First-principles data

Formula, Space group, Case, Method, Result
copper, Fm-3m, "solute element Mg at the (100)-oriented free surface, surface: vicinal (9 -1 1), unreconstructed, step direction: [011], terrace width: 11.4 Å, coverage: 1 Mg per 7.6 Å of step, site: step-attached adatom", GGA-PBEsol, "vertical position with respect to the bulk-terminated step edge (positive upward) 0.17 angstrom; signed horizontal distance from the ideal, unrelaxed step edge (downhill positive) 2.51 angstrom; shortest Mg-Cu interatomic distance 2.60 angstrom"
rhodium metal, Fm-3m, "atomic N adsorbate on the (111)-oriented surface, stepped (332) slab, no reconstruction, step type: B (close-packed, triangular microfacet), terrace width: 12.3 Å, coverage: 1 N per 8.0 Å of step, site: step, Rh coordination: 2 edge + 1 foot", GGA-PBEsol, "vertical position with respect to the bulk-terminated step edge (positive upward) -0.09 angstrom; signed horizontal distance from the ideal, unrelaxed step edge (downhill positive) 1.17 angstrom; shortest N-Rh interatomic distance 1.87 angstrom"
W, Im-3m, "adsorbed atomic H on the (110) surface, unreconstructed, with the step along [1-11], on the vicinal (5 4 -1) surface with terraces 11.6 Å wide, one H per 8.2 Å of step, with H at the step, bonded to 2 W of the terrace and 1 W of the step's edge", GGA-PBEsol, "vertical position with respect to the bulk-terminated step edge (positive upward) 1.06 angstrom; signed horizontal distance from the ideal, unrelaxed step edge (downhill positive) -1.80 angstrom; shortest H-W interatomic distance 1.91 angstrom"